Calculated properties

When unstrained MnRhNiSn (L2_1 Heusler, Fm-3m) is measured, the saturation moment per atom is 1.01 μB. With revPBE, we obtain for intermetallic MnRhNiSn (F-43m, no. 216) (biaxial ε∥ = +1%, (111) plane) a net magnetic moment μ of 1.1 μB per atom.
Calculations on a free-standing 2D crystal of niobium dioxide with PBE yield an E_vac − EF of 7.0 eV.
As measured, SiO2 (phase not stated) has a band gap of 9.0 eV (indirect). With HSE06@PBE, we obtain for SiO2 (P6222) a calculated band gap of 7.5 eV.
Calculations on a free-standing 2D crystal of VWMoS6 (vanadium tungsten molybdenum sulfide) with LDA yield a mean density of states in a window of roughly ±0.2 eV centred on EF of 0.461 states/eV per atom.
With HSE06, we obtain for Ba3HfTi2O9 (barium hafnium titanium oxide) (P4/mmm, no. 123) (under +2.25% shear between [100] and [001]) a calculated direct gap Eg,dir of 3.209 eV.
With PET-MAD-S 1.6 (machine-learned potential), we obtain for Sr3Bi2O8 (strontium bismuth oxide) (R-3m, no. 166) an atomic volume of 17 A^3/atom.
Calculations on RbPdFeF5 (rubidium palladium iron fluoride) (Imma, no. 74) with PBE+U yield a net magnetic moment μ of 0.0 μB per atom.
Calculations on MnRuPt3Ni3 (P4mm) with PBE yield a mean density of states in a window of roughly ±0.2 eV centred on EF of 1.248 states/eV per atom, a spin polarization ratio near the Fermi energy of -13.50 % and a maximum local spin moment of 3.598 μB.
With r2SCAN+rVV10, we obtain for PbCdS2 (lead cadmium sulfide) (Cm, no. 8) (remark: doubtful) a conduction-band effective mass of 0.69 m0.
With rVV10, we obtain for Y5AsSe3Te3 (P3m1, no. 156) a calculated band gap of 0.0 eV.
With r2SCAN+D4, we obtain for chalcopyrite magnesium silicon nitride (I-42d, no. 122) ((001) biaxial strain, ε∥ = -3.6%, ε⊥ = 0) a strain energy Es of 40.80 meV atom⁻¹ and an average in-plane stress (tensile positive) of -18.37 GPa.
Calculations on Hf3SnO8 (hafnium tin oxide) (P-4m2, no. 115) with r²SCAN yield a conduction-band effective mass of 0.47 m0.
Calculations on ZrPtS4 (P2/m) (-0.8% biaxial strain in the (100) plane) with PBE+D3(BJ)-ATM yield a calculated direct gap Eg,dir of 0.817 eV.
Calculations on Zn2PbPSb (P4mm, no. 99) (at 2 GPa) with LDA yield an atomic volume of 23 A^3/atom.
Calculations on intermetallic RhPtCo3Al10 (Pm, no. 6) with MACE-MPA-0 (machine-learned potential) yield a wavenumber of the lowest-lying optical phonon at the Brillouin zone centre (negative if imaginary) of 73.73 1/cm.
Calculations on Y2O3 (P21/m) with GLLB-SC yield a conduction-band effective mass of 0.96 m0.